* SnGe2Si4 [P1, #1], antimony atom occupying a tin lattice site (Sb_Sn) (next to 1 Ge, 1 Si and 2 Sn), 1-in-4 replacement: MACE-MPA-0 (machine-learned potential) energy of substitution 0.0 eV
* B11 TiAu, yttrium atom occupying a titanium lattice site (Y_Ti), 1-in-16 replacement: DFT (LDA) DOS within ~0.4 eV of E_F 0.674 states/eV per atom
* Hf4VN4 [I4/m, #87], (110) surface plane, 4.9 Å slab: PBEsol+DMFT maximum PM-phase persistent d-shell moment 0.579 μB, max. instantaneous d moment 1.877 μB, ratio of the quasiparticle effective mass to the band mass 1.207
* MnSb2 (manganese diantimonide) [Pa-3, #205], (111) surface plane, 7.5 Å slab: DFT-r2SCAN surface energy σ 0.7 J/m2